{"formula": "PbPtS3Te", "sg": "P3m1, no. 156", "xc": "r2SCAN+rVV10", "formation energy from the elements [eV/atom]": -0.26}
{"formula": "PtAu", "sg": "R-3m, no. 166", "xc": "DFT (LDA)", "formation energy from the elements [eV/atom]": 0.04}
{"formula": "Ca3N2", "sg": "C2/m, no. 12", "xc": "DFT-HSE06", "formation energy from the elements [eV/atom]": -0.70, "experiment": "Ca3N2 (Ia-3): formation enthalpy -439.3 kJ/mol (single crystal, 298 K)"}
{"formula": "CsKPdICl3", "sg": "Pm, no. 6", "xc": "DFT-r2SCAN", "formation energy from the elements [eV/atom]": -1.54}
{"formula": "YAgAs", "sg": "P63/mmc, no. 194", "xc": "DFT-HSE06", "remark": "doubtful: it includes the strain energy of another functional's geometry", "formation energy from the elements [eV/atom]": -0.78}
{"formula": "HfTa2CN2", "sg": "Immm, no. 71", "xc": "PET-OMat-S (machine-learned potential)", "formation energy from the elements [eV/atom]": -1.12}
{"formula": "Ba2MgSb2", "sg": "P-3m1", "xc": "DFT-HSE06", "remark": "doubtful: it includes the strain energy of another functional's geometry", "formation energy from the elements [eV/atom]": -0.78}
{"formula": "FrNaCuPo2", "sg": "I-4m2", "xc": "OFR2", "formation energy from the elements [eV/atom]": -0.40}